According to PBE, Ga2BAs2Sb in Cm has a mass per unit volume of 5.338 g cm⁻³, an average nearest-neighbor distance of 2.282 Å, a lattice constant a of 13.11 Å, a lattice constant b of 3.915 Å, a cell parameter along the c axis of 5.649 Å and a lattice parameter β (conventional cell) of 115.1 °.
At the PBE+D3(BJ) level, InBSb$_2$ in R3 shows a mass per unit volume of 6.310 g cm⁻³, an average nearest-neighbor distance of 2.269 Å, a lattice constant a of 6.945 Å, a cell parameter along the c axis of 20.93 Å and an avg. 1NN shell distance (Sb site) of 2.275 Å.